Relaxed structures from a DFT study of Be on Ga's site at the Ga core of the Frank partial of vacancy type in GaAs (F-43m)

They can include metastable forms and reference structures, such as a clean host or a free molecule. Learned potentials proposed many of the starting structures, and made any amorphous part.

The defect in the dipole's cell (As308BeGa307, charge +1), relaxed in r2SCAN:
616
Lattice="21.3215 -21.2769 -1.8854 20.0624 21.2769 1.9412 0 0 16.0337" pbc="T T T"
As 23.969 -11.877 0.05
Ga 26.288 -11.046 0.028
As 26.292 -8.587 0.032
Ga 28.539 -7.622 0.006
As 33.067 -7.456 0.033
Ga 7.864 -6.638 0.044
As 28.514 -5.211 0.018
Ga 24.01 -4.548 0.039
As 7.915 -4.17 0.032
Ga 30.556 -3.888 0.03
Ga 10.278 -3.615 -0.032
Ga 3.349 -2.957 0.031
As 24.108 -2.113 0.036
Ga 29.55 -1.701 0.034
Ga 26.367 -1.223 0.02
As 3.489 -0.472 0.043
As 19.103 -18.343 0.09
Ga 21.492 -17.58 0.093
As 21.582 -15.118 0.072
Ga 23.94 -14.34 0.06
Ga 16.949 -14.097 0.076
As 17.002 -11.633 0.07
Ga 19.348 -10.948 0.065
Ga 12.433 -10.396 0.076
As 19.38 -8.498 0.063
As 12.448 -7.943 0.089
Ga 21.702 -7.756 0.052
Ga 14.817 -7.386 0.059
Ga 35.27 -6.262 0.051
As 21.71 -5.31 0.052
As 14.85 -4.956 0.062
Ga 17.195 -4.327 0.067
As 35.275 -3.734 0.051
Ga 37.633 -2.851 0.056
As 17.251 -1.908 0.09
Ga 19.564 -1.172 0.069
Ga 12.705 -0.594 0.095
As 37.695 -0.354 0.052
Ga 14.964 2.118 0.219
As 12.609 1.738 0.871
Ga 9.471 7.565 1.786
As 7.359 6.181 1.938
As 14.092 7.654 1.923
As 9.532 10.024 1.876
As 16.305 11.027 1.95
Ga 11.683 11.33 1.912
Ga 27.459 -14.294 2.035
As 27.473 -11.792 2.04
Ga 29.685 -10.629 2.015
As 29.76 -8.164 2.03
Ga 25.152 -7.773 2.039
Ga 31.888 -6.788 2.04
As 25.153 -5.32 2.038
Ga 27.41 -4.397 2.022
As 31.883 -4.273 2.041
As 4.503 -3.836 2.032
Ga 6.892 -3.166 2.034
Ga 34.046 -2.936 2.047
As 27.734 -1.965 2.022
Ga 23.001 -1.251 2.045
As 7.169 -0.653 2.023
As 34.04 -0.303 2.047
Ga 4.808 0.316 2.021
As 22.996 1.176 2.045
Ga 25.297 1.95 2.048
As 4.967 2.817 2.01
As 32.16 3.478 2.018
Ga 7.375 3.604 2.018
Ga 34.544 4.039 2.02
As 25.311 4.359 2.018
As 18.538 4.524 2.043
Ga 27.653 4.947 2.027
Ga 20.822 5.305 2.022
As 34.653 6.523 2.009
As 27.728 7.371 2.002
As 20.846 7.744 1.992
Ga 30.105 7.879 2
Ga 23.158 8.486 1.993
Ga 16.335 8.585 1.962
As 30.126 10.331 1.996
As 23.186 10.927 1.981
Ga 25.528 11.6 1.992
Ga 18.609 11.868 1.963
As 25.563 14.048 1.98
As 18.633 14.324 1.955
Ga 20.973 15.105 1.966
As 21.04 17.565 1.959
As 22.677 -18.409 2.102
Ga 17.941 -17.487 2.093
As 25.117 -15.15 2.067
As 18.063 -15.009 2.08
Ga 20.426 -14.276 2.077
As 20.48 -11.813 2.068
As 13.547 -11.334 2.069
Ga 22.816 -11.047 2.056
Ga 15.9 -10.713 2.073
As 22.842 -8.588 2.053
As 15.924 -8.264 2.074
As 8.959 -7.565 2.055
Ga 18.271 -7.622 2.068
Ga 11.309 -6.961 2.064
As 18.298 -5.185 2.072
As 11.325 -4.478 2.07
Ga 20.611 -4.455 2.06
Ga 13.734 -4.113 2.067
As 20.696 -2.018 2.061
As 13.71 -1.718 2.075
Ga 16.088 -1.075 2.081
Ga 38.936 0.456 2.055
Ga 31.848 0.995 2.053
As 16.267 1.316 2.096
Ga 18.534 2.095 2.067
Ga 13.995 5.261 2.127
As 11.571 4.744 2.536
As 12.75 1.498 3.387
As 10.849 6.881 3.661
Ga 12.896 8.277 3.905
As 12.89 10.71 3.922
As 15.144 14.252 3.944
As 17.495 17.601 3.95
Ga 26.277 -11.043 4.045
As 26.285 -8.581 4.046
As 12.447 -7.938 4.045
Ga 28.517 -7.582 4.026
As 33.073 -7.471 4.04
As 28.502 -5.179 4.037
Ga 24.024 -4.544 4.046
Ga 30.55 -3.862 4.042
Ga 3.35 -2.961 4.028
As 24.127 -2.104 4.048
Ga 29.544 -1.671 4
Ga 26.39 -1.214 4.032
As 3.495 -0.477 4.001
Ga 1.155 0.396 3.996
Ga 35.33 0.524 4.041
As 30.387 0.593 4.025
As 26.516 1.173 4.022
Be 28.58 1.87 3.999
Ga 15.046 2.112 4.028
As 8.555 2.611 4.045
As 35.617 3.053 4.027
Ga 3.748 3.649 3.996
As 28.747 4.017 4.01
As 21.912 4.45 4.035
Ga 31.113 4.499 4.013
Ga 24.208 5.204 4.014
Ga 17.431 5.349 4.045
As 31.209 6.947 4.008
Ga 33.577 7.485 4.014
As 24.274 7.628 3.999
As 17.438 7.781 3.986
Ga 26.618 8.264 3.994
Ga 19.732 8.589 3.995
As 26.646 10.7 3.993
As 19.746 11.036 3.974
Ga 29.016 11.253 3.999
Ga 15.127 11.773 3.952
Ga 22.072 11.799 3.982
As 22.118 14.255 3.972
Ga 24.472 14.969 3.983
Ga 17.462 15.131 3.957
Ga 19.865 18.4 3.958
As 19.956 20.877 3.951
As 19.105 -18.343 4.101
Ga 21.494 -17.583 4.106
As 21.581 -15.12 4.084
Ga 23.938 -14.344 4.074
Ga 16.952 -14.098 4.081
As 23.962 -11.878 4.063
As 17.005 -11.634 4.074
Ga 19.352 -10.946 4.072
Ga 12.436 -10.392 4.058
As 19.385 -8.496 4.069
Ga 21.708 -7.753 4.059
Ga 14.813 -7.369 4.084
Ga 7.857 -6.635 4.059
Ga 35.269 -6.262 4.058
As 21.721 -5.305 4.06
As 14.84 -4.932 4.094
Ga 17.191 -4.324 4.076
As 7.9 -4.163 4.063
As 35.269 -3.729 4.052
Ga 37.629 -2.848 4.064
As 17.251 -1.905 4.067
Ga 19.564 -1.167 4.055
Ga 12.71 -0.787 4.135
As 37.684 -0.35 4.059
Ga 8.245 0.11 4.147
As 19.579 1.263 4.098
Ga 21.879 2.016 4.054
As 15.172 4.505 4.087
Ga 10.268 -3.64 4.176
Ga 11.029 3.09 4.25
As 10.353 -1.222 4.815
Ga 9.558 7.32 5.786
As 9.598 9.871 5.831
As 7.347 6.142 5.901
As 13.993 7.524 5.938
Ga 11.683 11.306 5.924
Ga 27.493 -14.317 6.047
As 27.487 -11.809 6.036
Ga 29.715 -10.676 5.956
As 29.771 -8.196 6.003
Ga 31.887 -6.795 6.035
Ga 27.407 -4.396 6.049
As 31.882 -4.277 6.04
As 4.467 -3.851 6.041
Ga 22.984 -1.266 6.046
As 34.037 -0.307 6.04
Ga 4.662 0.336 6.03
Ga 31.861 0.995 5.98
As 23.012 1.163 6.042
Ga 25.291 1.956 5.976
As 4.95 2.818 5.999
As 32.165 3.477 6.017
Ga 7.375 3.596 6.017
Ga 34.554 4.04 6.031
As 25.313 4.361 6.025
Ga 27.641 4.978 5.959
Ga 20.806 5.297 6.038
As 34.654 6.523 6.024
As 27.732 7.391 6.004
As 20.855 7.737 5.996
Ga 30.114 7.883 6.009
Ga 16.247 8.517 5.979
Ga 23.164 8.485 5.999
As 30.129 10.334 6.007
As 23.188 10.924 5.988
As 16.28 10.98 5.961
Ga 25.532 11.586 5.995
Ga 18.588 11.845 5.974
As 25.562 14.038 5.99
As 18.624 14.307 5.963
Ga 20.966 15.097 5.972
As 21.038 17.559 5.962
As 22.689 -18.408 6.114
Ga 17.94 -17.486 6.101
As 25.135 -15.151 6.075
As 18.06 -15.007 6.089
Ga 20.421 -14.276 6.086
As 20.477 -11.813 6.077
As 13.54 -11.308 6.078
Ga 22.812 -11.045 6.067
Ga 15.903 -10.724 6.079
As 22.84 -8.587 6.064
As 15.927 -8.28 6.076
Ga 25.148 -7.77 6.051
As 8.973 -7.573 6.06
Ga 18.272 -7.625 6.074
Ga 11.358 -7.09 6.076
As 25.15 -5.318 6.055
As 18.296 -5.19 6.076
As 11.411 -4.663 6.083
Ga 20.61 -4.459 6.064
Ga 13.746 -4.01 6.101
Ga 6.834 -3.168 6.064
Ga 34.045 -2.946 6.051
As 20.671 -2.022 6.065
As 27.735 -1.965 6.052
As 13.858 -1.566 6.142
Ga 16.208 -1.033 6.087
As 6.921 -0.638 6.084
Ga 38.949 0.454 6.058
As 16.063 1.369 6.134
Ga 18.393 2.11 6.078
As 18.509 4.536 6.069
Ga 13.898 5.075 6.073
As 12.11 3.43 6.384
As 10.383 -1.186 7.342
As 10.705 6.857 7.843
Ga 12.829 8.197 7.935
As 12.873 10.66 7.934
As 15.138 14.244 7.95
Ga 26.288 -11.047 8.045
As 26.291 -8.589 8.049
Ga 28.539 -7.629 8.025
As 33.068 -7.459 8.046
As 28.517 -5.219 8.039
As 7.915 -4.17 8.048
Ga 10.278 -3.616 7.985
Ga 3.35 -2.958 8.046
Ga 29.498 -1.746 8.044
Ga 26.362 -1.289 8.048
Ga 8.331 0.206 7.963
Ga 1.153 0.397 8.034
As 30.538 0.458 8.043
Ga 35.329 0.526 8.044
As 26.332 1.114 8.048
As 19.588 1.259 8.043
Ga 21.888 2.016 8.037
As 8.585 2.818 8.045
As 35.617 3.051 8.038
Ga 3.768 3.649 8.005
As 28.762 4.192 8.026
As 21.919 4.449 8.037
Ga 31.175 4.506 8.032
Ga 24.21 5.205 8.029
As 31.219 6.957 8.022
Ga 33.585 7.507 8.026
As 24.27 7.627 8.01
As 17.446 7.781 7.98
Ga 26.615 8.255 8.012
Ga 19.738 8.586 7.991
As 26.643 10.692 8.001
As 19.747 11.032 7.979
Ga 29.011 11.25 8.009
Ga 15.107 11.756 7.956
Ga 22.07 11.794 7.988
As 22.109 14.248 7.979
Ga 24.458 14.957 7.986
Ga 17.459 15.128 7.963
As 17.498 17.6 7.954
Ga 19.873 18.402 7.964
As 19.983 20.88 7.956
As 19.103 -18.342 8.107
Ga 21.492 -17.581 8.11
As 21.582 -15.118 8.089
Ga 23.94 -14.341 8.076
Ga 16.951 -14.098 8.094
As 23.968 -11.878 8.067
As 17.002 -11.634 8.087
Ga 19.348 -10.949 8.082
Ga 12.434 -10.395 8.095
As 19.379 -8.499 8.079
As 12.448 -7.942 8.106
Ga 21.701 -7.759 8.069
Ga 14.817 -7.386 8.076
Ga 7.864 -6.639 8.059
Ga 35.269 -6.261 8.064
As 21.706 -5.313 8.07
As 14.851 -4.955 8.077
Ga 24.006 -4.556 8.059
Ga 17.196 -4.326 8.083
Ga 30.566 -3.902 8.053
As 35.271 -3.728 8.058
Ga 37.631 -2.849 8.068
As 24.088 -2.119 8.058
As 17.252 -1.907 8.104
Ga 19.566 -1.172 8.082
Ga 12.705 -0.594 8.111
As 3.49 -0.473 8.059
As 37.683 -0.351 8.056
Ga 28.586 1.848 8.072
As 15.112 4.521 8.116
Ga 17.386 5.351 8.078
Ga 14.96 2.117 8.232
Ga 10.73 4.35 8.16
As 12.606 1.737 8.888
Ga 9.471 7.562 9.802
As 14.092 7.653 9.94
As 9.532 10.022 9.891
Ga 11.683 11.327 9.927
Ga 29.686 -10.633 10.032
As 29.761 -8.169 10.048
Ga 27.41 -4.405 10.041
As 4.503 -3.837 10.048
As 27.728 -1.969 10.049
As 7.169 -0.653 10.04
Ga 4.808 0.315 10.038
As 4.967 2.816 10.027
As 32.165 3.476 10.048
Ga 7.375 3.603 10.035
Ga 34.554 4.038 10.043
As 25.3 4.366 10.041
Ga 20.821 5.305 10.043
As 7.358 6.179 9.955
As 34.654 6.523 10.032
As 27.727 7.393 10.025
As 20.846 7.743 10.006
Ga 30.111 7.879 10.032
Ga 23.157 8.486 10.013
Ga 16.335 8.584 9.978
As 30.128 10.331 10.016
As 23.187 10.926 9.997
As 16.305 11.026 9.965
Ga 25.528 11.598 9.997
Ga 18.61 11.867 9.98
As 25.563 14.047 9.99
As 18.634 14.323 9.97
Ga 20.974 15.105 9.982
As 21.04 17.564 9.974
As 22.677 -18.409 10.119
Ga 17.941 -17.488 10.111
As 25.116 -15.151 10.084
As 18.063 -15.01 10.098
Ga 20.426 -14.278 10.095
Ga 27.458 -14.296 10.051
As 20.479 -11.815 10.085
As 27.473 -11.794 10.057
As 13.549 -11.33 10.088
Ga 22.816 -11.049 10.073
Ga 15.902 -10.712 10.091
As 22.841 -8.59 10.07
As 15.924 -8.263 10.091
Ga 25.15 -7.776 10.057
As 8.96 -7.561 10.072
Ga 18.271 -7.622 10.085
Ga 11.31 -6.958 10.081
Ga 31.892 -6.799 10.057
As 25.151 -5.324 10.059
As 18.295 -5.186 10.088
As 11.326 -4.475 10.087
Ga 20.608 -4.457 10.077
As 31.892 -4.284 10.059
Ga 13.736 -4.112 10.083
Ga 6.892 -3.166 10.05
Ga 34.054 -2.947 10.064
As 20.685 -2.02 10.079
As 13.711 -1.717 10.092
Ga 22.989 -1.257 10.07
Ga 16.088 -1.074 10.097
As 34.069 -0.31 10.056
Ga 38.935 0.456 10.061
Ga 31.901 0.99 10.074
As 22.966 1.173 10.066
As 16.267 1.317 10.104
Ga 25.252 1.963 10.088
Ga 18.535 2.094 10.071
As 18.537 4.524 10.058
Ga 27.629 4.977 10.074
Ga 13.995 5.26 10.143
As 11.571 4.742 10.553
As 12.753 1.498 11.403
As 10.849 6.88 11.678
Ga 12.896 8.276 11.922
As 12.89 10.71 11.939
Ga 28.515 -7.592 12.044
Ga 3.35 -2.962 12.045
As 3.494 -0.478 12.016
Ga 1.153 0.395 12.011
Ga 15.05 2.112 12.042
Ga 3.747 3.648 12.013
As 31.215 6.945 12.037
Ga 33.58 7.489 12.038
As 24.271 7.628 12.018
As 17.439 7.78 12.002
Ga 26.605 8.292 12.014
Ga 19.734 8.588 12.013
As 26.642 10.72 12.004
As 19.747 11.035 11.99
Ga 29.017 11.258 12.018
Ga 15.128 11.772 11.967
Ga 22.073 11.799 11.999
As 15.144 14.252 11.957
As 22.118 14.254 11.988
Ga 24.472 14.966 11.997
Ga 17.462 15.131 11.971
As 17.496 17.6 11.962
Ga 19.866 18.4 11.972
As 19.955 20.877 11.962
As 19.105 -18.344 12.119
Ga 21.493 -17.584 12.124
As 21.58 -15.121 12.102
Ga 23.937 -14.345 12.092
Ga 16.947 -14.103 12.099
As 23.961 -11.88 12.08
As 17.002 -11.639 12.092
Ga 19.349 -10.95 12.089
Ga 26.275 -11.047 12.062
Ga 12.439 -10.385 12.077
As 26.282 -8.586 12.063
As 19.381 -8.5 12.087
As 12.449 -7.932 12.062
Ga 21.704 -7.759 12.077
As 33.075 -7.473 12.059
Ga 14.815 -7.367 12.102
Ga 7.857 -6.632 12.076
Ga 35.273 -6.267 12.073
As 21.712 -5.313 12.078
As 28.499 -5.192 12.054
As 14.84 -4.931 12.111
Ga 24.012 -4.554 12.066
Ga 17.19 -4.324 12.094
As 7.9 -4.161 12.08
Ga 30.555 -3.892 12.056
As 35.278 -3.738 12.067
Ga 37.636 -2.851 12.079
As 24.103 -2.118 12.071
As 17.247 -1.905 12.084
Ga 29.55 -1.705 12.065
Ga 19.559 -1.167 12.075
Ga 26.363 -1.237 12.067
As 37.702 -0.354 12.069
As 30.531 0.5 12.062
Ga 35.358 0.521 12.059
As 26.397 1.146 12.066
As 19.558 1.264 12.109
Ga 21.85 2.023 12.076
As 8.556 2.611 12.063
As 35.618 3.051 12.051
As 28.739 4.126 12.064
As 15.172 4.505 12.104
As 21.914 4.455 12.053
Ga 31.128 4.491 12.061
Ga 24.216 5.201 12.067
Ga 17.432 5.347 12.062
Ga 10.269 -3.639 12.193
Ga 12.711 -0.786 12.152
Ga 8.245 0.11 12.165
Ga 11.031 3.089 12.269
As 10.354 -1.221 12.833
Ga 28.61 1.834 12.818
Ga 9.558 7.32 13.803
As 9.598 9.87 13.849
As 7.347 6.142 13.917
Ga 11.684 11.304 13.942
Ga 29.716 -10.675 13.974
As 29.774 -8.195 14.021
Ga 4.66 0.336 14.047
As 4.95 2.818 14.016
As 32.155 3.419 14.048
Ga 7.375 3.596 14.034
As 25.343 4.344 14.045
Ga 27.669 5.07 14.047
As 34.651 6.515 14.043
As 13.994 7.523 13.955
As 27.712 7.465 14.029
As 20.856 7.737 14.015
Ga 30.108 7.893 14.034
Ga 16.248 8.516 13.996
Ga 23.165 8.486 14.021
As 30.134 10.343 14.024
As 23.187 10.925 14.006
As 16.28 10.98 13.977
Ga 25.53 11.592 14.015
Ga 18.589 11.844 13.99
As 25.561 14.042 14.007
As 18.623 14.308 13.979
Ga 20.966 15.097 13.988
As 21.038 17.559 13.978
As 22.689 -18.408 14.131
Ga 17.935 -17.487 14.119
As 25.135 -15.151 14.092
As 18.059 -15.009 14.106
Ga 20.421 -14.277 14.103
Ga 27.493 -14.316 14.064
As 20.477 -11.814 14.095
As 27.488 -11.809 14.053
As 13.538 -11.309 14.094
Ga 22.812 -11.045 14.084
Ga 15.9 -10.726 14.095
As 22.84 -8.587 14.081
As 15.926 -8.282 14.093
Ga 25.149 -7.769 14.068
As 8.973 -7.568 14.077
Ga 18.27 -7.627 14.092
Ga 11.359 -7.088 14.094
Ga 31.89 -6.791 14.054
As 25.152 -5.317 14.07
As 18.292 -5.192 14.094
As 11.411 -4.661 14.101
Ga 20.605 -4.462 14.082
Ga 27.408 -4.386 14.061
As 31.89 -4.274 14.061
Ga 13.747 -4.009 14.118
As 4.466 -3.851 14.06
Ga 6.834 -3.167 14.081
Ga 34.067 -2.954 14.071
As 20.663 -2.027 14.085
As 27.747 -1.955 14.057
Ga 22.972 -1.261 14.073
Ga 16.208 -1.033 14.106
As 6.92 -0.638 14.101
As 34.12 -0.335 14.066
Ga 38.95 0.454 14.079
Ga 31.937 0.881 14.063
As 22.946 1.166 14.068
Ga 25.22 1.917 14.061
Ga 18.39 2.111 14.1
Ga 34.529 4.029 14.052
As 18.51 4.537 14.087
Ga 13.898 5.073 14.091
Ga 20.807 5.297 14.06
As 13.858 -1.566 14.16
As 16.061 1.369 14.152
As 12.111 3.428 14.404
Ga 28.61 1.836 15.301
As 10.383 -1.185 15.36
As 10.705 6.86 15.86
Ga 8.331 0.207 15.981
Ga 3.768 3.649 16.022
As 28.736 4.133 16.031
Ga 31.125 4.489 16.035
Ga 24.226 5.195 16.032
As 31.213 6.945 16.033
Ga 33.574 7.503 16.039
As 24.27 7.623 16.029
As 17.447 7.782 15.998
Ga 12.829 8.199 15.952
Ga 26.606 8.279 16.048
Ga 19.739 8.586 16.009
As 12.873 10.661 15.952
As 26.639 10.71 16.029
As 19.747 11.033 15.997
Ga 29.01 11.255 16.025
Ga 15.108 11.756 15.973
Ga 22.071 11.796 16.006
As 15.139 14.243 15.969
As 22.108 14.249 15.997
Ga 24.458 14.957 16.006
Ga 17.46 15.128 15.98
As 17.499 17.6 15.973
Ga 19.874 18.402 15.982
As 19.984 20.879 15.974
Ga 1.152 0.397 16.054
As 30.529 0.504 16.057
Ga 35.345 0.519 16.083
As 26.397 1.157 16.055
As 19.575 1.259 16.072
Ga 21.869 2.019 16.073
As 8.585 2.819 16.063
As 35.615 3.047 16.055
As 15.114 4.521 16.134
As 21.925 4.452 16.057
Ga 17.387 5.352 16.096
Ga 10.73 4.354 16.177
